First-principles data

According to harmonic transition-state theory on r²SCAN+rVV10//rev-vdW-DF2, the reaction Mo(N(CH3)2)4* → Mo(N(CH3)2)3* + N(CH3)2* on Mo/Si-terminated tetragonal MoSi2(110) (remark: the same calculation in rev-vdW-DF2 missed its lab check on barriers) has a log10 of the rate constant of the forward reaction in s⁻¹ at 200 °C of 2.8, a log10 of the rate constant of the forward reaction in s⁻¹ at 300 °C of 5.0, a log10 of the rate constant of the forward reaction in s⁻¹ at 400 °C of 6.6, a log10(k_rev/s⁻¹) at 300 °C, per site at unit coverages of -1.9 and a reactive sticking coefficient at 300 °C (log10) of 0.0. At the HSE06 at r²SCAN's lattice level, a defect pair of a substitutional Ti impurity at the Mg site and a substitutional N impurity at the O site (Ti_Mg–N_O) in B1 MgO (charge +1, C4v symmetry, local vibrational mode: the only one, mainly a stretch of Ti-N) (remark: its lab check passed, but had no case like this) shows a harmonic vibrational frequency of 848 cm-1. According to LAK on r²SCAN geometries, an O atom (bonded to 1 In and 2 Ga; 2.32 Å from the defect) at interstitial H (charge -1; as a hydroxyl; nearest metals Ga at 2.5 Å, Ga at 2.6 Å, In at 2.9 Å, In at 3.1 Å and Ga at 3.3 Å) in a-InGaO (In:Ga = 1:2) (remark: such values missed their lab check; a learned potential made the glass; it may ionize in a larger cell; metals trap two of the electrons, and in HSE06 such forms are almost never as stable as charge +1) has a ¹⁷O quadrupolar coupling constant C_Q of 6.09 MHz. According to r²SCAN+rVV10//rev-vdW-DF2, the bond-breaking step CH₃CH₂I* → C₂H₅* + iodine adatom on molybdenum (110) with a preadsorbed (CH₃)₃CN density of 2.9 nm⁻² (surface cell area 1.75 nm²) (remark: the same calculation in rev-vdW-DF2 missed its lab check on clean surfaces' barriers; any barrier to entering the layer is left out) has an E_a,app (from the gas-phase reactant) of -0.86 eV. According to r2SCAN, N on P's site at the P core of the 90° Shockley partial in InP (space group F-43m) (Burgers vector 1/6⟨112⟩, line along ⟨110⟩, glide plane (111), core structure: glide set, with the double-period reconstruction, one defect per 16.7 Å of line) (remark: this method missed its lab check in Si) has a defect–dislocation binding energy for q = 0, positive for attraction of 0.68 eV. At the rev-vdW-DF2//r²SCAN+rVV10 level, the removal of one surface atom as GeF2(g) on Ge(100)-(2×1), with one Cl on each dimer atom, after replacing 1.6 Cl per nm² by F (1.28 nm² cell) (remark: not checked against measurements; an upper bound) shows a minimum removal energy over the sites sampled, any ligands coming from the surface of 1.62 eV. At the ωB97M-V with measured sublimation enthalpies and rev-vdW-DF2's formation energy of the solid level, the reaction Ni(iPr-dad)2(g) + SiH4(g) → NiSi(s) + 2 iPr-dad(g) + 2 H2(g) (iPr-dad: 1,4-diisopropyl-1,4-diazabutadiene) (remark: this method missed its lab check) shows a 298 K reaction enthalpy of -1.04 eV. According to r2SCAN, an O atom (bonded to 3 In; 3.02 Å from the defect) at an O vacancy holding one H (charge +1; as H on metal; the missing O was bonded to 4 In; nearest metals In at 2.0 Å, In at 2.1 Å, In at 2.2 Å, In at 2.9 Å and In at 3.5 Å) in amorphous In₂O₃ (a-In₂O₃) (remark: such values missed their lab check; a learned potential made the glass) has a ¹⁷O quadrupolar coupling constant C_Q of 5.64 MHz and an EFG tensor asymmetry of 0.10. According to r2SCAN, vacancy-assisted Hf migration in RhSi (space group Pnma, No. 62) (replacing rhodium, paired with a rhodium vacancy, b the shortest and c the longest axis) has a q_Bader(Hf) at the transition state of 1.61 e, a magnetic moment of Hf at the transition state of 0 μB, a relaxation volume ΔV_rel at the transition state of 8.8 Å3, a minimum Hf-Si distance at the transition state of 2.59 Å and a minimum Hf-Rh distance at the transition state of 2.79 Å. According to transition-state theory on RPBE with r²SCAN+rVV10's prefactor, a single Os adatom on W(110) (remark: the same calculation in r2SCAN+rVV10 missed its lab check on barriers) has a rate constant k_hop(25 °C) per path, easiest direction of 5.4e-05 s⁻¹, a rate constant k_hop(100 °C) per path, easiest direction of 0.11 s⁻¹, a rate constant k_hop(250 °C) per path, easiest direction of 590 s⁻¹ and a rate constant k_hop(400 °C) per path, easiest direction of 71000 s⁻¹. According to r2SCAN, mode I cleavage on (001) in TiGe₂ (space group Fddd, No. 70) (C54 phase, b < a < c, cleaved at the 2.19 Å interlayer spacing, both surfaces terminated by Ti and Ge) has a rigid decohesion energy at an opening of 1.4 Å of 2.777 J/m², a rigid decohesion energy at an opening of 1.9 Å of 3.116 J/m², a rigid decohesion energy at an opening of 2.6 Å of 3.322 J/m², a rigid decohesion energy at an opening of 3.6 Å of 3.419 J/m² and a rigid separation energy in the large-separation limit of 3.457 J/m². According to HSE06, a-La₂O₃/a-SiO₂ interface with a nearby oxygen vacancy (d = 5.8 Å from interface 2 into a-SiO₂, local coordination 2 × Si) (remark: one site in one model; a metastable level; includes a wider rearrangement of the stack; not converged with the cell's size; an unsure charge correction; this method missed its lab check) has a (+2/+1) charge transition level above the a-La₂O₃ VBM of 4.54 eV, an E_CBM(a-La₂O₃) − ε(+2/+1) of 0.18 eV, a (+2/+1) charge transition level above the a-SiO₂ VBM of 6.76 eV and an E_CBM(a-SiO₂) − ε(+2/+1) of 0.71 eV. According to r²SCAN+rVV10, an N atom (bonded to 2 C, and to Zn of the surface) of intact adsorbed pyridine on wurtzite ZnO(10-10) fluorinated to 11.9 F/nm² (surface coverage 0.75 nm⁻²) (remark: the surface is metastable, as it has a lower form; a bond of the surface opens) has a N-C bond distance of 1.34 Å, an interatomic distance of the N-Zn bond (adsorbate to substrate) of 2.01 Å and a height h above the top non-H atom of the adsorbate-free slab of 1.3 Å. According to ωB97M-V//r²SCAN+rVV10, a neutral Bi atom on As's site in clean InAs(110) (1.57 nm² cell) (remark: r2SCAN+rVV10 missed its lab check) has an energy change on moving the atom from the sixth layer to the top layer of -0.66 eV, a segregation energy, 6th atomic layer → 2nd atomic layer (negative = favourable) of -0.07 eV, an E_seg(6→3), negative = favourable of -0.12 eV and an E_seg(6→4), negative = favourable of -0.01 eV. At the HSE06 level, Al on La's site next to Sr on La's site in hexagonal La2O3 (space group P-3m1) (charge 0, spin 1/2, about C1 symmetry, nucleus: Al with 4 O at 1.79 to 1.81 Å, part of the defect, 3.36 Å from the atom with the most spin) (remark: a lower, rearranged state exists) shows a ²⁷Al nuclear quadrupole coupling constant (NQCC) of 6.36 MHz, an asymmetry parameter of the electric-field-gradient (EFG) tensor of 0.28, an atomic spin population (Voronoi partitioning) of -0.003 electrons, a PAW-sphere s spin population of the atom of -0.001 electrons and a local p-channel spin population (PAW-sphere projection) of -0.001 electrons. According to r²SCAN+rVV10, SiMeCl3 adsorbed on Si(111), with one H on each top Si atom (molecular adsorption, coverage 0.87 nm⁻²) has a Q_Bader(adsorbate), net of -0.01 e and an adsorbate-induced shift of the vacuum level of 0.13 eV. According to r²SCAN+rVV10, (Be, Ge)-codoped GaN in the rocksalt structure (4.17% and 4.17% of cation sites, respectively) (fully relaxed Ga₄₄Be₂Ge₂N₄₈ supercell, one special quasi-random structure) (remark: not checked against measurements) has a lattice constant a of 4.206 Å. According to harmonic transition-state theory on r²SCAN+rVV10//rev-vdW-DF2, the reaction Al(EtCp)(CH3)* → Al(CH3)* + (EtCp)* on Al/Co-terminated CoAl(110) (remark: the same calculation in rev-vdW-DF2 missed its lab check on barriers; an adsorbate's ring lies on the surface, and has nearly left its metal; the slab's lower magnetic state isn't used) has a log10 of the rate constant of the forward reaction in s⁻¹ at 200 °C of 6.1, a log10 of the rate constant of the forward reaction in s⁻¹ at 300 °C of 7.3 and a log10 of the rate constant of the forward reaction in s⁻¹ at 400 °C of 8.2. According to HSE06 on r²SCAN geometries, an In atom (bonded to 5 O; 3.07 Å from the defect) at interstitial H (charge -1; as a hydroxyl; nearest metals Ga at 2.5 Å, In at 2.7 Å, Ga at 2.7 Å, Ga at 2.9 Å and Ga at 2.9 Å) in a-InGaO (In:Ga = 1:5) (remark: such values missed their lab check, which had only other elements; a learned potential made the glass; metals trap two of the electrons, and in HSE06 such forms are almost never as stable as charge +1; the sign means little, as η is near 1) has a nuclear quadrupole interaction constant C_Q(¹¹⁵In) of 249 MHz. At the RPBE ΔSCF on r²SCAN+rVV10 geometries level, an F atom (in F5W; bonded to W; F-W 1.87 Å) of the adsorbed product of the step WF6 → WF5* + F* on bare Pd(111) (coverage 0.95 per nm²) (remark: its lab check passed, but had no case like this; the product may have lower forms; a charge-transfer final state, so the main line may lie higher) shows a F 1s binding energy (referenced to the Fermi level, calibrated to one measured line) of 683.32 eV. At the PBEsol on r²SCAN geometries level, a substitutional K impurity at the Al site (K_Al) in V₂AlC (space group P6₃/mmc, No. 194) (remark: not checked against measurements) shows a solution energy of K relative to bulk K and bulk Al of 5.79 eV. According to r2SCAN, S on C's site next to Sc on Si's site in 4H-SiC (space group P63mc) (4H polytype, charge +1, C3v symmetry, atom: the defect's S, with 3 Si and 1 Sc as neighbours) has a maximum eigenvalue of the atom's 3×3 on-site Hessian block (all other atoms frozen) of 19.3 eV/Å², an intermediate principal value of the onsite force-constant tensor Φ_ii (all other atoms clamped) of 19.1 eV/Å² and an on-site IFC (softest axis, other atoms fixed) of 17.9 eV/Å². At the rev-vdW-DF2 level, the band of the Si-O stretch of OH bonded to Si (mixed with the bend of OH bonded to Si; motion of the slab's own bonds; the lower in wavenumber of 2 such; one mode per cell) at the reacting site after the step O-H* + HfCp2Cl2 → O-Hf(C5H5)2Cl* + HCl on α-cristobalite SiO2(101) with 4.9 single silanols per nm² (1.6 nm² cell) (remark: such values missed their lab check in r2SCAN+rVV10; the product may have lower forms) shows a harmonic frequency of 867 cm-1. At the HSE06 level, interstitial Ti diffusion in hexagonal GeO₂ (path: the lowest for long-range travel along one line, charge +4) (remark: not checked against measurements) shows an E_m of 1.11 eV.